With r²SCAN+U+rVV10, we obtain for the (0001) surface of CdCl2-type NiI2 in R-3m (ending in I over Ni, from the bulk band edges) a CBM depth below vacuum of 4.43 eV. With r²SCAN+rVV10, we obtain for the beta-lead(II) oxide (100) surface (outermost layer Pb, subsurface O, from the bulk band edges) a CBM depth below vacuum of 2.55 eV.